MgZn10Ga2 in Fmmm by r2SCAN meta-GGA -> Bader volume averaged over Mg sites 7.5 Å3, Bader volume averaged over Zn sites 16.1 Å3, Bader volume averaged over Ga sites 17.2 Å3
Mo$_{2}$CrTe$_{2}$Se$_{4}$ in Pc by r2SCAN+rVV10 (remark: metallic, and in good metals electrons carry most of the heat) -> Pugh's ratio B/G 1.83, P-wave velocity V$_{P}$ 3.35 km/s, transverse sound velocity 1.89 km/s, Debye velocity 2.10 km/s, Θ$_{D}$ 222 K, lower limit of lattice thermal conductivity 0.50 W m⁻¹ K⁻¹
Sn$_{2}$Ni$_{2}$VSc in Pmn2$_{1}$ by r2SCAN + SOC -> r2SCAN band gap with spin-orbit coupling 0.42 eV
NpLaBa$_{2}$O$_{6}$ in P2$_{1}$/c by r2SCAN meta-GGA -> separation of the two highest valence bands in the VBM spin channel 0.00 eV
Mn3Ni4Ga in I4/mmm by r2SCAN meta-GGA -> free-carrier plasma frequency 5.68 eV, rms band velocity at the Fermi level 6.02 ×10⁵ m/s, ρ$_{0}$ × λ 11.1 ×10⁻¹⁶ Ω m², minimum unscreened plasma frequency 5.45 eV, largest principal value of ω$_{p}$ 6.11 eV, ρλ product along the best axis 7.76 ×10⁻¹⁶ Ω m²
AlCu$_{4}$Y$_{2}$Si$_{3}$ in P$\bar{4}$m2 by r2SCAN meta-GGA -> real part of the relative permittivity at 633 nm 2.6, dielectric loss factor ε″ at 633 nm wavelength 17
Sn$_{2}$CoY$_{8}$ in C2/m by r2SCAN meta-GGA -> Bader volume averaged over Y sites 24.1 Å3, Bader volume averaged over Co sites 35.0 Å3, Bader volume averaged over Sn sites 44.5 Å3
AgFr$_{2}$Br$_{4}$ in I4/mmm by r2SCAN+rVV10 -> DOS at the Fermi level (SOC included) 0.47 per eV per atom
Nb$_{2}$Ta$_{6}$Ti in P$\bar{3}$m1 by r2SCAN meta-GGA -> K$_{0}$ 185 GPa
RuNaO$_{2}$ in C2/m by r2SCAN meta-GGA -> average spin moment per Ru atom including induced moments 1 μB
HgAgAc in P$\bar{6}$m2 by r2SCAN meta-GGA -> ratio of absorption cross-section to particle volume for a small sphere suspended in water at wavelengths of 400 to 700 nm 30 μm²/μm³, ratio of absorption cross-section to particle volume for a small sphere suspended in water at wavelengths of 700 to 1350 nm 4.3 μm²/μm³
WRb$_{2}$F$_{6}$ in P$\bar{3}$m1 by r2SCAN+U -> E above hull 0.0 meV per atom, D$_{calc}$ 5.17 g/cm³
InNi$_{2}$Ce$_{2}$ in P4/mbm by r2SCAN meta-GGA -> Bader volume averaged over Ce sites 20.4 Å3, Bader volume averaged over Ni sites 17.9 Å3, Bader volume averaged over In sites 25.0 Å3
W(BO3)2 in C2/m by HSE06 hybrid DFT -> computed bandgap energy 2.97 eV
TiFeIr4Zn2 in P4/mmm by r2SCAN meta-GGA -> Ti 3d orbital occupancy per atom 2.9, titanium 3d band centre (filled states only, Fermi level at zero) -2.95 eV, Fe 3d orbital occupancy per atom 6.4, iron 3d band centre (filled states only, Fermi level at zero) -3.86 eV, Ir 5d orbital occupancy per atom 8.2, iridium 5d band centre (filled states only, Fermi level at zero) -3.01 eV
Sn$_{2}$GaCa$_{2}$ in P4/mbm by r2SCAN meta-GGA -> abs(C$_{Q}$) for Ga 4.03 MHz, highest ν$_{NQR}$(Ga) 2.02 MHz, main component V$_{zz}$ of the EFG tensor at Sn -25.3 ×10²¹ V/m², EFG asymmetry parameter η at the Sn site 0.17
Pd$_{3}$Ti$_{2}$Zr in P4/mmm by r2SCAN meta-GGA -> Zr 4d orbital occupancy per atom 3.1, zirconium 4d band centre (filled states only, Fermi level at zero) -1.94 eV, Ti 3d orbital occupancy per atom 2.8, titanium 3d band centre (filled states only, Fermi level at zero) -1.86 eV, Pd 4d orbital occupancy per atom 9.2, palladium 4d band centre (filled states only, Fermi level at zero) -3.79 eV
V$_{3}$TiC in Pnma by r2SCAN meta-GGA -> ρλ along the worst axis 47.2 ×10⁻¹⁶ Ω m²
ZnMg$_{4}$Y in Pmma by r2SCAN meta-GGA -> Bader volume averaged over Y sites 22.2 Å3, Bader volume averaged over Mg sites 15.5 Å3, Bader volume averaged over Zn sites 48.5 Å3
IrRh$_{2}$Cr in P4/mmm by r2SCAN meta-GGA -> net magnetic moment μ 0.00 Bohr magnetons per atom
HfRhCa$_{2}$O$_{6}$ in P2$_{1}$/c by r2SCAN meta-GGA -> computed SOC-corrected band gap 0.00 eV
Au$_{2}$BaO$_{2}$ in I4$_{1}$/amd by r2SCAN meta-GGA -> average Bader charge of Ba 1.57 e, average Bader charge of Au 0.31 e, average Bader charge of O -1.09 e
NpPO$_{4}$F in Pnma by r2SCAN+U -> largest sphere-integrated spin magnetic moment 2.60 μB, total energy of the lowest non-AM ordering minus that of the lowest AM ordering -1.8 meV per magnetic atom
Ba$_{6}$SbS$_{4}$ in Cmcm by r2SCAN+rVV10 -> normalized volume derivative of the magnetic moment, (V/M)(dM/dV) 0.84, bulk modulus (K) 35.9 GPa
YC in C2/m by r2SCAN+rVV10 -> average Bader charge of Y 1.30 e, average Bader charge of C -1.25 e
Pd$_{12}$NiFe$_{3}$ in P4/mmm by r2SCAN meta-GGA -> partial DOS of Fe 3d states at E$_{F}$ per eV and Fe atom 0.42, partial DOS of Ni 3d states at E$_{F}$ per eV and Ni atom 1.30, partial DOS of Pd 4d states at E$_{F}$ per eV and Pd atom 0.57
AgCoY$_{2}$C in P4/mmm by r2SCAN meta-GGA -> G 56.5 GPa, Young modulus 144 GPa, Poisson's ratio 0.27, D$_{calc}$ 6.46 g/cm³, bulk modulus (K) 104 GPa, universal anisotropy 1.1
Ca2UO5 in P21/c by r2SCAN meta-GGA -> r2SCAN band gap without spin-orbit coupling 2.37 eV
NiCa$_{2}$H$_{4}$ in C2/c by r2SCAN meta-GGA -> average Bader charge of Ca 1.44 e, average Bader charge of Ni -0.44 e, average Bader charge of H -0.61 e
Ag$_{2}$SrF$_{8}$ in I$\bar{4}$ by r2SCAN shifted to the HSE06 gap -> n(E ⊥ c) at 589 nm 1.90, index of refraction for c-polarized light (589 nm) 1.61
Bi2InO4F in C2/m by r2SCAN meta-GGA (remark: elastically unstable) -> single-crystal elastic constant C11 142 GPa, single-crystal elastic constant C12 61.9 GPa, single-crystal elastic constant C13 67.8 GPa, single-crystal elastic constant C22 231 GPa, single-crystal elastic constant C23 75.5 GPa, single-crystal elastic constant C33 178 GPa
AgPt$_{4}$Y in F$\bar{4}$3m by r2SCAN meta-GGA -> average Bader charge of Y 1.89 e, average Bader charge of Pt -0.50 e, average Bader charge of Ag 0.13 e